Computed values

Task: estimate the r2SCAN meta-GGA result for HfGa2(116) surface (I4_1/amd, #141) (remark: on (116), next to Hf).
Answer: r²SCAN co-adsorption energy of adjacent H2O fragments -1.78 eV

Task: estimate the r2SCAN meta-GGA result for Y2CS (R-3m, #166).
Answer: calculated density 4.83 g/cm^3, signed distance to the hull of all other phases (positive above) -46 meV atom⁻¹ and cohesive energy Ec 6.24 eV atom⁻¹

Task: estimate the RPBE result for Ti4SnSe8(0001) surface (R-3m, #166) (remark: relaxed again to a c axis 6% longer than its try's).
Answer: DFT-RPBE adsorption energy E_ads of H 0.68 eV

Q: What does band alignment in G0W0 (on r²SCAN's bands) give for Ge3TeSe2(11-20) surface (P3m1, #156) (remark: a learned potential puts a cut that couldn't be used 0.06 J/m² lower)?
A: The quasiparticle ionisation energy (IE) from G_0W_0 is 5.17 eV, the electron affinity χ at the G_0W_0 level is 4.41 eV, the Ev(GaAs) − Ev (G0W0, lowest-energy facet) is -0.57 eV, the G0W0 limiting barrier height from GaAs is -0.57 eV and the G₀W₀ CBO vs. GaAs at the lowest-energy facet is -0.25 eV.

Task: estimate the the study of doping limits (r²SCAN, against HSE06's band edges) result for SrB4S7 (Pmn2_1, #31).
Answer: upper limit of the Fermi level under n-type doping, measured down from the CBM 1.51 eV, VBM-referenced Fermi energy at the hole-doping limit 0.35 eV and higher of the two doping limits, each measured into the gap from its band edge 1.51 eV

Q: What does G0W0 with spin-orbit coupling give for Ag2CdSiTe2Se2 (P1, #1)?
A: The computed energy band gap is 1.91 eV.

Q: What does HSE06 hybrid DFT give for CoNb2O6 (P42/mnm)?
A: The computed direct band gap is 3.23 eV, the calculated density is 5.53 g/cm^3 and the signed distance to the hull of all other phases (positive above) is 21 meV atom⁻¹.
In experiments on CoNb2O6 (Pbcn), the density is 5.56 g/cm³.

Q: What does r²SCAN+rVV10 give for chalcopyrite CdSiAs2 (I-42d)?
A: The rigidity modulus is 34 GPa and the Young modulus is 89 GPa.

Task: estimate the derived from HSE06, and from the study of self-trapping (r²SCAN+rVV10, with the carrier's self-interaction removed), with any spin-orbit correction result for zinc cyanamide (I-42d, #122).
Answer: computed band gap (including any spin-orbit correction) minus the self-trapped hole level depth 4.02 eV

Task: estimate the HSEsol result for Tl3ZnCl5 (I4/mcm, #140).
Answer: enthalpy of formation -1.15 eV atom⁻¹

Q: What does r2SCAN meta-GGA give for Fe5Ni6Si (C2/m, #12)?
A: The elongation of the equilibrium crystal habit is 1.005, the degree of flatness of the equilibrium particle shape is 1.04, the fractional area of the dominant set of symmetry-equivalent faces on the Wulff polyhedron is 30 %, the area-weighted mean surface energy from the Wulff construction is 2.20 J/m^2, the energy of formation of a 5 nm nanocrystal is 0.030 eV atom⁻¹ and the sphericity Ψ of the equilibrium particle shape is 0.93.

Q: What does r²SCAN+U give for nickel pyrovanadate(10-1) surface (P2_1/c, #14)?
A: The surface energy per unit area is 0.75 J/m^2.

Q: What does r2SCAN meta-GGA give for AuCu3-type ScPd3?
A: The bulk elastic modulus is 159 GPa.

Task: estimate the r2SCAN meta-GGA result for Ti4TaV (C2/m, #12).
Answer: bulk elastic modulus 117 GPa

Q: What does r2SCAN meta-GGA give for BaYPd8B2 (P6/mmm)?
A: The magnetization M is 0.00 μ_B/atom.

Q: What does r2SCAN meta-GGA give for RuZn4 (I4/m, #87)?
A: The average volume per atom is 13.6 Å³ per atom.

Q: What does r2SCAN meta-GGA give for orthorhombic NiGe (Pnma)?
A: The rigidity modulus is 70 GPa and the Young modulus is 182 GPa.

Q: What does r²SCAN+rVV10 give for Mg2Ga2Se2S3 (P-3m1, #164)?
A: The average volume per atom is 21.3 Å³ per atom.

Q: What does r2SCAN meta-GGA give for ZrTiC(100) surface (F-43m, #216) (slab: large)?
A: The F adsorption energy (r2SCAN) is -3.044 eV.

Q: What does GGA-PBEsol give for Nb2MnFe3 (P6_3/mmc, #194) (remark: the magnetic order is undecided)?
A: The site magnetic moment (max.) is 0.82 Bohr magnetons, the μ_0M_s is 0.15 T and the abs((N_↑ − N_↓)/(N_↑ + N_↓)) at EF is 29 %.

Q: What does r2SCAN meta-GGA give for the (114) surface of Pt4Zn3Al (I4/mmm)?
A: The work function Φ is 5.02 eV.

Task: estimate the RPBE result for Ti4MoC5(001) surface (I4/m, #87) (remark: on (001), O next to Ti, H to C).
Answer: final-state energy EFS for H2O dissociation (adjacent fragments, RPBE) -0.06 eV

Task: estimate the r²SCAN+rVV10 result for Mn3CoSi4 (R3, #146).
Answer: average volume per atom 11.4 Å³ per atom

Task: estimate the r²SCAN+rVV10 result for the (100) surface of Li2MgGeTe4 (I-4) (against: CdTe).
Answer: ionisation energy I at the semilocal level 5.48 eV and electron affinity at the semilocal level 4.10 eV